First-principles data

Task: estimate the r2SCAN result for ZrPr₂S₅ (Pnma, #62).
Answer: volume 22 Å³ per atom

Q: What does r2SCAN give for Bi₄PbSi₅O₁₈ (Pm, #6)?
A: The electronic permittivity by r2SCAN is 3.65.